DFT results

Calculations on Na2PdTe2 (Cmc21) (gap: own, wavelength: 2000, thickness: 500) with r2SCAN with independent particles and r2SCAN's gap, at 2000 nm yield a refractive index at 2000 nm of 3.29 and a birefringence at 2000 nm of 1.213.